gaseous MoO2(OMe), name: methoxodioxomolybdenum
functional: r2SCAN-D4//ωB97X-D3(BJ)
remark: not checked against measurements
vertical ionization energy: 8.76 eV
adiabatic ionization energy: 8.47 eV
vertical electron affinity: 1.34 eV
adiabatic electron affinity: 1.58 eV
anion vertical detachment energy: 1.65 eV

gas-phase reaction CH2CCHC(CH2)OH → CH2CCHC(CH2)O + H
functional: a collision-limit estimate on PBE0-D3(BJ) with Lindemann falloff
remark: not checked against measurements
log10 of an upper bound on the rate constant in s⁻¹ (300 °C, in 100 Pa of N2): -14.0

Ru(0001), with a quarter layer of O in hcp hollows (2×2), Zr atom (bonded to 3 N and 5 C, and to O of the surface) of intact adsorbed ZrCp(NMe2)3, coverage 0.99 per nm²
functional: RPBE ΔSCF on r2SCAN+rVV10 geometries
remark: its lab check passed, but had no case like this; its calibration, in a metal, may not carry over; less sure for a transition metal in a compound
core-level Zr 3d5/2 binding energy (from the Fermi level, calibrated to one measured line): 180.47 eV

aqueous oxidation of the Si-Si bond of Si(OSiH3)3-SiH3 (a cluster model of silicon under its native oxide) by HO2⁻, stepwise oxidative pathway, 1 M etchant, 3 added explicit waters
functional: ωB97M-V/SMD//B3LYP-D4
remark: this method missed its lab check; rough, as its top isn't a saddle
Gibbs energy barrier at 25 °C (largest rise from the reactants or any minimum reached first): 36.4 kJ/mol
log10 of the Eyring rate per bond in s⁻¹ (25 °C, 1 mol/L of etchant): 6.4
log10 of the second-order Eyring rate constant per bond in L mol⁻¹ s⁻¹ (25 °C, dilute limit): 6.4

InGaZnO₄ in the amorphous phase, O atom (bonded to 1 Ga and 2 Zn; 2.82 Å from the defect) at an O vacancy holding one H (charge +1; as H on metal; the missing O was bonded to 3 In and 1 Zn; nearest metals Zn at 1.9 Å, In at 2.0 Å, In at 2.4 Å, In at 2.4 Å and Ga at 3.5 Å)
functional: HSE06 on r2SCAN geometries
remark: such values missed their lab check; a learned potential made the glass
quadrupole coupling C_Q of ¹⁷O: 5.85 MHz

amorphous SiO2 with 4.1 OH per nm², (benzene)(1,3-cyclohexadiene)ruthenium adsorbed on a full inhibitor layer of acetic acid (bound by AcOH + OH* → C2H3O2* + H2O; 3.4 per nm²), 1.45 nm² cell
functional: optB88-vdW//r2SCAN+rVV10
remark: not checked against measurements; one patch of a glass that a learned potential made; the slab has a lower form
molecular adsorption energy (negative if bound): -0.96 eV

thermally activated ALD of IrSi using IrH(PF₃)₄/SiHCl₃/H₂ cycles on IrSi(011) terminated by silicon (cell edges b < a < c), doses: 10 Pa for 2 s then 100 Pa for 10 s then 100 Pa for 10 s, with 5 s purges
functional: a mean-field microkinetic model on r2SCAN+rVV10//rev-vdW-DF2 (worse than guessing on published processes)
remark: this model missed its lab check; growth from the precursor alone may be false; some by-products' volatility is assumed; saturation is unsure, as dense layers rebuild the surface; no growth of IrSi; that may be false, as this functional puts deposition too far uphill; not yet steady
net Ir growth per cycle (300 °C): 0.00 atoms/nm²
net Si growth per cycle (300 °C): 0.00 atoms/nm²
net Ir growth per cycle (400 °C): 0.020 atoms/nm²
net Si growth per cycle (400 °C): 0.033 atoms/nm²

a-GaZnO (Ga:Zn = 2:1), O atom (bonded to 2 Ga and 1 Zn; 3.86 Å from the defect) at interstitial H (charge +1; as a hydroxyl; nearest metals Zn at 2.3 Å, Ga at 2.4 Å, Zn at 2.6 Å, Zn at 2.8 Å and Ga at 3.1 Å)
functional: HSE06 on r2SCAN geometries
remark: such values missed their lab check; a learned potential made the glass
quadrupole coupling C_Q of ¹⁷O: 4.74 MHz

monoclinic ordered In₀.₁₂₅Al₀.₈₇₅N in Cm, point defect C_Al, ordered alloy, 4-fold N-coordinated 4b site, mean host bond length 1.89 Å, pure-element chemical potentials
functional: HSE06
remark: not checked against measurements
formation energy with Fermi level in mid gap: 6.37 eV
most stable charge with Fermi level in mid gap: 1 e
formation energy with Fermi level at valence band top (charge +1): 4.09 eV
formation energy with Fermi level at valence band top (charge 0): 7.44 eV
formation energy with Fermi level at valence band top (charge -1): 11.35 eV

gas-phase dissociative electron attachment e⁻ + InMe(OH)2 → In(OH)2⁻ + CH3
functional: CCSD(T)//ωB97X-D3(BJ)
remark: not checked against measurements
thermochemical threshold energy at 0 K: 0.22 eV

amorphous Al2O3 with 7.2 OH per nm², C atom (in C2H2; bonded to H and C, and to Al of the surface) of reacted C2H2 (turned into C2H3O (with OH from the slab, on Al)), coverage 0.90 per nm²
functional: r2SCAN+rVV10
remark: one small patch, and a learned potential made the glass; the surface is metastable, as it has a lower form; other products may be lower
bond length C-H: 1.09 Å
bond length C-C: 1.33 Å
bond length C-Al (to the surface): 1.95 Å
height above the adsorbate-free surface's top heavy atom: 0.1 Å

Si substituting for Al at the Σ5 (210)[001] symmetric tilt grain boundary in CsCl-type RuAl, 2.51 solute atoms per nm²
functional: PBEsol + Landauer transport
remark: the same calculation in r2SCAN missed its lab check on pure metals' clean boundaries; may not be converged
specific resistance added to the clean boundary's: 0.24 fΩ m²
specific resistance: 1.94 fΩ m²
mean electron reflection probability: 72.2 %
Landauer conductance per area: 0.3728 ×10¹⁵ S/m²

gas-phase reaction ZnH(OSiMe3) → Zn + SiMe3(OH)
functional: PBE0-D3(BJ)
remark: not checked against measurements
activation enthalpy at 298 K (one step): 273.9 kJ/mol
activation entropy at 298 K and 1 bar (one step): 9 J/(mol K)

Σ29 (423)[11-2] symmetric tilt grain boundary in fluorite NiSi2
functional: r2SCAN + Landauer transport
remark: this method missed its lab check on pure metals' clean boundaries
specific resistance: 3.28 fΩ m²
mean electron reflection probability: 64.9 %
Landauer conductance per area: 0.1977 ×10¹⁵ S/m²

the reaction CoCl* → Co* + Cl* on Co(0001)
functional: harmonic transition-state theory on RPBE//rev-vdW-DF2
remark: the saddle has no imaginary mode on a rigid slab
log10 of the forward rate constant in s⁻¹ (200 °C): 6.7
log10 of the forward rate constant in s⁻¹ (300 °C): 7.6
log10 of the forward rate constant in s⁻¹ (400 °C): 8.3
log10 of the backward rate constant in s⁻¹ (300 °C, per site at unit coverages): 10.1

reaction HCN* → CN* + H* on Si-terminated ZrSi2(021) (axes c < a < b)
functional: optB88-vdW//rev-vdW-DF2
remark: the same calculation in rev-vdW-DF2 missed its lab check; the surface itself rearranges
activation barrier from the adsorbed reactant: 1.29 eV
energy of the transition state relative to the gas-phase reactant: -0.51 eV

gas-phase dissociation Hf(SiH3)4⁺ (rearranged) → Hf(SiH3)3⁺ (rearranged) + SiH3
functional: ωB97M-V//ωB97X-D3(BJ)
remark: not checked against measurements
dissociation energy at 0 K: 2.34 eV

ligand substitution in aqueous medium ([TaO(OH)₃(H₂O)₂] + C₅H₈O₂ ⇄ [Ta(C₅H₇O₂)(OH)₄] + 2 H₂O), ligand, in any protonation state: acetylacetonate
functional: ωB97M-V/SMD//B3LYP-D4 with 12 explicit outer waters plus a DLPNO-CCSD(T) correction found without them
remark: not checked against measurements, and ωB97M-V/SMD's mean absolute error on binding constants is 1.8 log units
log10 of the equilibrium constant at 25 °C: -0.8

initially bare Si0.5Ge0.5(100), with buckled dimers (p(2×2)), after adsorbing 6.5 Br per nm², reaction HBr(g) → Br(surface) + 1/2 H2(g), surface unit cell of 1.23 nm²
functional: HSE06//r2SCAN+rVV10
remark: r2SCAN+rVV10 missed its lab check on metals; one random arrangement of the alloy
mean reaction energy (from zero up to this coverage): -1.44 eV

amorphous In-Ga-Zn oxide (In:Ga:Zn = 1:1:4), H atom (of a hydroxyl; nearest O at 0.977 and 2.07 Å; its O has Zn at 2.16 Å (which has 5 O), In at 2.20 Å (6 O), In at 2.26 Å (6 O)) at interstitial H (charge +1; as a hydroxyl; nearest metals Zn at 2.5 Å, Zn at 2.5 Å, In at 2.6 Å, Zn at 2.7 Å and In at 2.7 Å)
functional: HSE06 on r2SCAN geometries
remark: such values missed their lab check, which had only other elements; a learned potential made the glass; includes a lasting rearrangement of the glass
quadrupole coupling C_Q of ²H: 0.263 MHz
field-gradient asymmetry η: 0.02

the reaction N2H4* → 2 NH2* on Rh(111) precovered with 4.0 Cl per nm², 1.01 nm² cell
functional: optB88-vdW//rev-vdW-DF2
remark: the same calculation in rev-vdW-DF2 missed its lab check on clean surfaces' barriers; any barrier to entering the layer is left out
energy of the transition state relative to the gas-phase reactant: -1.21 eV

CH₃I* on Si-terminated TiSi(210) (cell axes b < c < a)
functional: optB88-vdW//rev-vdW-DF2
remark: the same calculation in rev-vdW-DF2 missed its lab check on binding energies
harmonic free energy of adsorption at 10 Pa (200 °C): 0.17 eV
harmonic free energy of adsorption at 10 Pa (300 °C): 0.39 eV
harmonic free energy of adsorption at 10 Pa (400 °C): 0.61 eV

gaseous GaMe(NH2)2, name: diamido(methyl)gallium
functional: binary-encounter-Bethe (BEB) theory on Hartree-Fock orbitals with an ωB97M-V threshold
remark: not checked against measurements
total electron-impact ionization cross section at 10 eV: 0.142 Å²
total electron-impact ionization cross section at 12 eV: 0.607 Å²
total electron-impact ionization cross section at 15 eV: 1.65 Å²
total electron-impact ionization cross section at 20 eV: 3.99 Å²
total electron-impact ionization cross section at 30 eV: 7.34 Å²
total electron-impact ionization cross section at 50 eV: 10.3 Å²

hydrogen-passivated germanium (110) surface outside the reaction site, reaction SiH3* → SiH* + H2(g) (elimination from an adsorbed fragment; the group's H leaves with one of its own H atoms) at two bonded surface atoms (Ge-SiH3 and Ge-H), surface cell area 1.36 nm²
functional: r2SCAN+rVV10
zero-point correction to the reaction energy (to the separated products): -0.17 eV